[HSE06@PBE] Bi3SbTe6, 2D sheet, isotropic in-plane strain of +0.8%: electron affinity χ = 4.4 eV
[PET-MAD-S 1.6+D3(BJ) (machine-learned potential)] In3AsSb2 (Imm2): volume = 32 Å³ per atom